Crystal, Space group, Method, Net magnetic moment [μB per atom]
Th4GeSi, I422, DFT-r2SCAN, 0.00